{"compound": "PbSnO2", "space_group": "P4/nmm", "system": "sheet, 4 layers", "method": "DFT-LDA", "E_vac − E_CBM [eV]": 3.2}
{"compound": "GeSSe", "space_group": "P3m1", "system": "sheet, 1 layer", "method": "DFT-LDA", "remark": "doubtful", "E_vac − E_CBM [eV]": 5.9}
{"compound": "B2O3", "space_group": "R-3c", "system": "sheet, 4 layers", "method": "r2SCAN+rVV10", "E_vac − E_CBM [eV]": 2.0}
{"compound": "Bi1 Ge1 Sb1 Te4", "system": "free-standing 2D crystal", "method": "DFT (PBEsol)", "remark": "doubtful", "E_vac − E_CBM [eV]": 4.2}
{"compound": "wurtzite GaAs", "space_group": "P63mc", "system": "(11-20) surface, 8.1 Å film", "method": "DFT (PBE)", "E_vac − E_CBM [eV]": 3.8, "experiment": "GaAs (cubic, F-43m): electron affinity 4.07 eV"}
{"compound": "monoclinic zirconia", "space_group": "#14", "system": "(001) facet, 7.8 Å thick film", "method": "DFT (PBE)", "E_vac − E_CBM [eV]": 3.1, "experiment": "ZrO2 (phase not stated): electron affinity 2.4 eV"}
{"compound": "SrH2", "system": "(111) film, about 10 Å thick, with Cl for the outermost H", "method": "HSE06 hybrid DFT", "E_vac − E_CBM [eV]": 4.0}
{"compound": "Cs2 I3 Rb1", "space_group": "#139", "system": "(110) facet, 11.3 Å thick film", "method": "PBE+D3", "E_vac − E_CBM [eV]": 1.4}